{"compound": "Ba6RhAs2Cl3", "space_group": "C2/m, No. 12", "method": "r²SCAN+rVV10", "theoretical band gap [eV]": 1.74}
{"compound": "RbYSeS", "space_group": "P6_3mc, No. 186", "method": "r²SCAN+rVV10", "theoretical band gap [eV]": 2.42}
{"compound": "K4TlNp3O12", "space_group": "Im-3m, No. 229", "method": "r²SCAN+U", "theoretical band gap [eV]": 0.00}
{"compound": "FeRh2Pt5", "space_group": "Fmmm", "method": "r2SCAN", "theoretical band gap [eV]": 0.00}
{"compound": "Na3Ag(CO3)2", "space_group": "C2/m, No. 12", "method": "HSE06", "theoretical band gap [eV]": 4.02}
{"compound": "Tl3Ce2YS6", "space_group": "C2/m, No. 12", "method": "r²SCAN+rVV10", "theoretical band gap [eV]": 0.80}
{"compound": "Rb3Fe2Se4", "space_group": "Pnma, No. 62", "method": "HSE06", "theoretical band gap [eV]": 2.40}
{"compound": "BeCr2S4", "space_group": "Fd-3m", "method": "HSE06", "theoretical band gap [eV]": 2.17}
{"compound": "SrTiO3", "space_group": "P21/m", "method": "GW (G0W0@r²SCAN)", "theoretical band gap [eV]": 6.26, "experiment": "SrTiO3 (perovskite): band gap 3.2 eV (indirect, approximate)"}
{"compound": "Na2CaGeCl6", "space_group": "R3", "method": "r²SCAN+rVV10", "theoretical band gap [eV]": 4.37}
{"compound": "ScPuBr5", "space_group": "P2_1/m, No. 11", "method": "HSE06", "theoretical band gap [eV]": 0.40}
{"compound": "La3Mg2Sn4", "space_group": "C2/m, No. 12", "method": "r2SCAN", "theoretical band gap [eV]": 0.00}
{"compound": "Na4BeF6", "space_group": "Cc", "method": "HSE06", "theoretical band gap [eV]": 8.10}
{"compound": "Y8NiSe4S3", "space_group": "R-3m, No. 166", "method": "HSE06", "theoretical band gap [eV]": 0.00}
{"compound": "TlCuZrTeS2", "space_group": "Cmcm, No. 63", "method": "HSE06", "theoretical band gap [eV]": 0.09}
{"compound": "RbPuSbO6", "space_group": "Imma, No. 74", "method": "HSE06", "theoretical band gap [eV]": 2.37}
{"compound": "CaCoHf2N4", "space_group": "Cmcm, No. 63", "method": "HSE06", "theoretical band gap [eV]": 1.02}
{"compound": "pyrochlore La2Sn2O7", "method": "HSE06", "theoretical band gap [eV]": 4.40, "experiment": "band gap 4.3 eV (pyrochlore)"}
{"compound": "Tl2SrUF8", "space_group": "Pmmm", "method": "HSE06", "theoretical band gap [eV]": 3.53}
{"compound": "Ba5O4", "space_group": "I4/m, No. 87", "method": "r²SCAN+rVV10", "theoretical band gap [eV]": 0.00}
{"compound": "LaPS", "space_group": "Pnma, No. 62", "method": "HSE06", "theoretical band gap [eV]": 0.00}
{"compound": "Ba5PtSe4", "space_group": "I4/mmm, No. 139", "method": "HSE06", "theoretical band gap [eV]": 1.88}
{"compound": "AsO2", "space_group": "Pnma, No. 62", "method": "HSE06", "theoretical band gap [eV]": 5.53}
{"compound": "Sn2O3", "space_group": "R-3, No. 148", "method": "HSE06", "theoretical band gap [eV]": 3.21}